LaTiO3 (#127) | r2SCAN+U | magnetic moment: 0.00 μ_B/atom; vs experiment: LaTiO3 (phase not stated): saturation moment per atom = 0.0014 μB (4.2 K, weak ferromagnet)
SrV2O4Se2 (C2/m) | DFT-r2SCAN | magnetic moment: 0.00 μ_B/atom
MgZn3Te4 (#121) | DFT-HSE06 | magnetic moment: 0.00 μ_B/atom
Ta2O3 (#83) | DFT-r2SCAN | magnetic moment: 0.00 μ_B/atom
MgNb2O4 (#162) | DFT-r2SCAN | magnetic moment: 0.00 μ_B/atom
CuCrTiO4 (#11) | r2SCAN+U | magnetic moment: 0.00 μ_B/atom
La2ZnNiS5 (#4) | r2SCAN+rVV10 | magnetic moment: 0.00 μ_B/atom
CdAl3Sb5 (#17) | r2SCAN+rVV10 | magnetic moment: 0.00 μ_B/atom
Sc2Sn2O5 (Pcca) | r2SCAN+rVV10 | magnetic moment: 0.00 μ_B/atom
columbite MgNb2O6 | DFT-r2SCAN | magnetic moment: 0.00 μ_B/atom
Te (#221) | r2SCAN+D4 | magnetic moment: 0.00 μ_B/atom
CeCrCoB6 (Imm2) | DFT-r2SCAN (remark: the magnetic order is undecided) | magnetic moment: 0.00 μ_B/atom
ZrFe3Co8Al4 (#139) | DFT-r2SCAN | magnetic moment: 1.00 μ_B/atom
Ga3VO6 (#22) | r2SCAN+U | magnetic moment: 0.00 μ_B/atom
SnNbF6 (I4/mmm) | r2SCAN+rVV10 | magnetic moment: 0.00 μ_B/atom
Li2CaMgAs2 (F-43m) | DFT-HSE06 | magnetic moment: 0.00 μ_B/atom
Li13Co8Ni8H15 (#139) | DFT-r2SCAN (remark: the magnetic order is undecided) | magnetic moment: 0.46 μ_B/atom
Ho2Rh3Ge5 (#72) | DFT-r2SCAN (remark: 4f moments left out) | magnetic moment: 0.00 μ_B/atom
AlVO4 (#152) | r2SCAN+rVV10 | magnetic moment: 0.00 μ_B/atom
HoVO4 (#125) | DFT-r2SCAN (remark: 4f moments left out) | magnetic moment: 0.00 μ_B/atom
InRuO3 (#14) | DFT-r2SCAN (remark: the magnetic order is undecided) | magnetic moment: 0.20 μ_B/atom
AuInHfF6 (#69) | DFT-r2SCAN | magnetic moment: 0.00 μ_B/atom
Sc4PtGa3 (#38) | DFT-r2SCAN (remark: the magnetic order is undecided) | magnetic moment: 0.07 μ_B/atom
Nb4Fe7Si (P-3m1) | r2SCAN+rVV10 | magnetic moment: 0.00 μ_B/atom